First-principles data

Calculations on an O atom (bonded to 2 In and 1 Ga; 3.44 Å from the defect) at an O vacancy (charge 0; the missing O was bonded to 2 In and 2 Ga; nearest metals Ga at 1.6 Å, In at 2.0 Å, In at 2.2 Å, Ga at 2.2 Å and Zn at 3.5 Å) in amorphous In-Ga-Zn-O (In:Ga:Zn = 2:3:1) with r²SCAN (remark: such values missed their lab check; a learned potential made the glass) yield a NQCC C_Q for ¹⁷O of 6.16 MHz and an EFG tensor asymmetry of 0.32.

Calculations on an O atom (bonded to 3 Ga; 3.15 Å from the defect) at interstitial H (charge +1; as a hydroxyl; nearest metals Ga at 2.4 Å, Ga at 2.4 Å, Ga at 2.8 Å, Ga at 3.0 Å and Ga at 3.1 Å) in amorphous oxide of Ga and Zn in the atomic ratio 5:1 with LAK on r²SCAN geometries (remark: such values missed their lab check; a learned potential made the glass) yield a NQCC C_Q for ¹⁷O of 4.38 MHz.

Calculations on an O atom (bonded to 1 In and 2 Ga at 1.83 to 2.05 Å) in amorphous oxide of In and Ga in the atomic ratio 1:2 (pristine, quenched model 6) with LAK on r²SCAN geometries (remark: such values missed their lab check; a learned potential made the glass) yield a NQCC C_Q for ¹⁷O of 5.29 MHz.

Calculations on an O atom (bonded to 3 In; to 4 In without the defect; 3.15 Å from the defect) at an O vacancy holding one H (charge -1; as H on metal; the missing O was bonded to 3 In; nearest metals In at 1.7 Å, In at 1.9 Å, In at 2.3 Å, Zn at 3.0 Å and In at 3.8 Å) in amorphous oxide of In and Zn in the atomic ratio 5:1 with r²SCAN (remark: such values missed their lab check; a learned potential made the glass; it may ionize in a larger cell; metals trap two of the electrons, and in HSE06 such forms are almost never as stable as charge +1) yield a NQCC C_Q for ¹⁷O of 4.06 MHz and an EFG tensor asymmetry of 0.29.

Calculations on an O atom (bonded to 3 In and 1 Ga; 2.98 Å from the defect) at an O vacancy (charge 0; the missing O was bonded to 1 In and 2 Ga; nearest metals In at 1.8 Å, Ga at 1.8 Å, Ga at 2.7 Å, Ga at 3.0 Å and In at 3.6 Å) in amorphous oxide of In and Ga in the atomic ratio 2:1 with r²SCAN (remark: such values missed their lab check; a learned potential made the glass; the structure isn't a minimum in HSE06; it may ionize in a larger cell; the sign means little, as η is near 1) yield a NQCC C_Q for ¹⁷O of -2.28 MHz and an EFG tensor asymmetry of 0.96.

With LAK on r²SCAN geometries, we obtain for an O atom (bonded to 2 Ga and 2 Zn; 2.59 Å from the defect) at interstitial H (charge -1; as H on metal; nearest metals Zn at 1.6 Å, Ga at 1.7 Å, Ga at 3.1 Å, Zn at 3.2 Å and Zn at 3.4 Å) in amorphous oxide of Ga and Zn in the atomic ratio 1:5 (remark: such values missed their lab check; a learned potential made the glass; usually not the lowest form at this charge) a NQCC C_Q for ¹⁷O of 2.80 MHz.

Calculations on an O atom (bonded to 1 In, 1 Ga and 1 Zn; 3.48 Å from the defect) at an O vacancy with one H 3.6 Å away (charge -1; as H on metal; the missing O was bonded to 2 In and 1 Zn; the metals nearest to the vacant site are Zn at 1.4 Å, Ga at 1.5 Å, In at 2.4 Å, Zn at 2.9 Å and Zn at 3.5 Å) in a-InGaZnO4 (cooling rate 3 K/ps) with LAK on r²SCAN geometries (remark: such values missed their lab check; a learned potential made the glass; metals trap two of the electrons, and in HSE06 such forms are almost never as stable as charge +1) yield a NQCC C_Q for ¹⁷O of 4.71 MHz.

Calculations on an O atom (neighbours Zn at 1.84 Å (which has 4 O), Zn at 1.84 Å (4 O), In at 2.11 Å (4 O); H at 2.26 Å; 2.26 Å from the defect) at an O vacancy with one H 4.1 Å away (charge -1; as H on metal; the missing O was bonded to 1 In and 3 Zn; the metals nearest to the vacant site are In at 1.4 Å, Zn at 1.8 Å, Zn at 2.1 Å, Zn at 2.7 Å and Zn at 3.3 Å) in amorphous oxide of In and Zn in the atomic ratio 1:3 with HSE06 on r²SCAN geometries (remark: such values missed their lab check; a learned potential made the glass; it may ionize in a larger cell; metals trap two of the electrons, and in HSE06 such forms are almost never as stable as charge +1) yield a NQCC C_Q for ¹⁷O of 5.96 MHz and an EFG tensor asymmetry of 0.22.

Calculations on an O atom (bonded to 2 Ga and 1 Zn; 3.73 Å from the defect) at interstitial H (charge +1; as a hydroxyl; nearest metals Ga at 2.3 Å, Zn at 2.4 Å, Ga at 2.4 Å, Ga at 2.6 Å and Zn at 2.7 Å) in amorphous oxide of Ga and Zn in the atomic ratio 1:2 with LAK on r²SCAN geometries (remark: such values missed their lab check; a learned potential made the glass) yield a NQCC C_Q for ¹⁷O of 5.33 MHz.

Calculations on an O atom (bonded to 1 In, 2 Ga and 1 Zn; 3.58 Å from the defect) at interstitial H (charge -1; as H on metal; nearest metals Ga at 1.6 Å, In at 2.1 Å, Zn at 2.9 Å, Zn at 3.4 Å and Zn at 3.4 Å) in amorphous In-Ga-Zn-O (In:Ga:Zn = 1:2:1) with HSE06 on r²SCAN geometries (remark: such values missed their lab check; a learned potential made the glass; usually not the lowest form at this charge; includes a lasting rearrangement of the glass) yield a NQCC C_Q for ¹⁷O of 4.08 MHz.

With r²SCAN, we obtain for an O atom (bonded to 3 Ga; 2.34 Å from the defect) at interstitial H (charge -1; as H on metal; nearest metals Ga at 1.6 Å, Zn at 2.4 Å, Ga at 2.8 Å, Zn at 2.9 Å and Ga at 3.0 Å) in amorphous In-Ga-Zn-O (In:Ga:Zn = 1:4:1) (remark: such values missed their lab check; a learned potential made the glass; usually not the lowest form at this charge) a NQCC C_Q for ¹⁷O of 5.62 MHz and an EFG tensor asymmetry of 0.14.

With r²SCAN, we obtain for an O atom (bonded to 2 Ga and 1 Zn; 2.77 Å from the defect) at interstitial H (charge -1; as a hydroxyl; nearest metals Zn at 2.3 Å, Ga at 2.4 Å, Zn at 2.9 Å, Ga at 2.9 Å and Ga at 3.1 Å) in amorphous Ga-Zn oxide (Ga:Zn = 2:1) (remark: such values missed their lab check; a learned potential made the glass; metals trap two of the electrons; includes a lasting rearrangement of the glass) a NQCC C_Q for ¹⁷O of 5.06 MHz and an EFG tensor asymmetry of 0.77.

With LAK on r²SCAN geometries, we obtain for an O atom (bonded to 2 In and 1 Ga; 3.88 Å from the defect) at interstitial H (charge -1; as a hydroxyl; nearest metals In at 2.6 Å, Zn at 2.8 Å, In at 2.8 Å, In at 2.9 Å and In at 3.0 Å) in amorphous In-Ga-Zn-O (In:Ga:Zn = 3:1:1) (remark: such values missed their lab check; a learned potential made the glass; it may ionize in a larger cell; metals trap two of the electrons, and in HSE06 such forms are almost never as stable as charge +1; includes a lasting rearrangement of the glass) a NQCC C_Q for ¹⁷O of 4.65 MHz.

Calculations on an O atom (bonded to 3 Ga; 3.00 Å from the defect) at interstitial H (charge +1; as a hydroxyl; nearest metals Ga at 2.4 Å, Ga at 2.5 Å, Ga at 2.6 Å, Ga at 3.0 Å and Ga at 3.4 Å) in amorphous In-Ga oxide (In:Ga = 1:5) with HSE06 on r²SCAN geometries (remark: such values missed their lab check; a learned potential made the glass) yield a NQCC C_Q for ¹⁷O of 4.24 MHz.

Calculations on an O atom (bonded to 2 In and 2 Zn; to 2 In and 3 Zn without the defect; 3.44 Å from the defect) at an O vacancy holding two H (charge +2; as one H on metal and a hydroxyl; the missing O was bonded to 2 In and 2 Zn; nearest metals In at 2.1 Å, Zn at 2.1 Å, Zn at 2.4 Å, In at 2.8 Å and Zn at 3.0 Å) in amorphous oxide of In and Zn in the atomic ratio 1:2 with r²SCAN (remark: such values missed their lab check; a learned potential made the glass) yield a NQCC C_Q for ¹⁷O of 1.47 MHz and an EFG tensor asymmetry of 0.25.

With HSE06 on r²SCAN geometries, we obtain for an O atom (bonded to 2 In and 2 Zn; 3.79 Å from the defect) at an O vacancy (charge 0; the missing O was bonded to 2 In and 2 Zn; nearest metals Zn at 1.4 Å, In at 1.8 Å, Zn at 1.9 Å, In at 2.5 Å and In at 3.5 Å) in amorphous In-Ga-Zn-O (In:Ga:Zn = 2:1:3) (remark: such values missed their lab check; a learned potential made the glass) a NQCC C_Q for ¹⁷O of 2.45 MHz.